According to r2SCAN meta-GGA, W<sub>2</sub>Re<sub>5</sub>Fe<sub>6</sub> (R-3m) has a largest local moment of 2.28 μB, a net magnetization of 0.00 T, a magnitude of the spin polarization at the Fermi level of 0.00 % and an energetic preference for ferromagnetism over the lowest-lying alternative ordering of -22 meV per magnetic atom.
According to r2SCAN meta-GGA, Ba6Mg2MnThMo2O18 (Immm) has a largest local moment of 2.51 μB, a net magnetization of 0.00 T and an energetic preference for ferromagnetism over the lowest-lying alternative ordering of -3 meV per magnetic atom.